First-principles data

Compound	Symmetry	System	Functional	Result
RuO₄	C2/c	+1.5% isotropic strain within the (100) plane	r²SCAN+D3(BJ)	longest Ru bond length in the first coordination shell 1.689 Å; ε_⊥ (normal to the (100) plane) -0.913 %
Cd5Hg2SeTe6	Imm2	-	optB88-vdW	E_f -0.4 eV per atom
Sn₂S₃Se	Imm2	uniaxially strained by +1.2% along [100]	DFT-r2SCAN	V/N 25 Å^3/atom
InAl3P4	Pm	-	GFN1-xTB (tight binding)	V/N 23 Å^3/atom